Simulation summary

When ordered PbTe₀.₂₅Se₀.₇₅ (space group R3m, #160) is calculated with r2SCAN, the elastic constant C44 is 15.30 GPa, the VRH Poisson's ratio is 0.295, the polycrystalline P-wave velocity is 2.649 km/s, the transverse wave speed c_T in a polycrystalline solid is 1.427 km/s and the Debye temperature from elastic wave velocities is 150.3 K.
We ran MACE-MPA-0 (machine-learned potential) on RuNiCu (space group I4mm, #107) and found that its elastic constant C44 is 114.8 GPa, its VRH Poisson's ratio is 0.314, its polycrystalline P-wave velocity is 5.477 km/s, its transverse wave speed c_T in a polycrystalline solid is 2.850 km/s and its Debye temperature from elastic wave velocities is 411.6 K.
When ordered Cd₀.₅Zn₀.₅Te₀.₇₅Se₀.₂₅ (space group R3m, #160) is calculated with LDA, the elastic constant C44 is 17.26 GPa, the maximum zone-centre phonon frequency ω_max of the modelled cell is 199.9 cm^-1, the VRH Poisson's ratio is 0.334, the polycrystalline P-wave velocity is 3.581 km/s, the transverse wave speed c_T in a polycrystalline solid is 1.789 km/s and the Debye temperature from elastic wave velocities is 195.5 K.
When Y₂Sc₃N₅ (space group I4/mmm, #139) is calculated with PET-OMat-S (machine-learned potential), the elastic constant C44 is 135.1 GPa.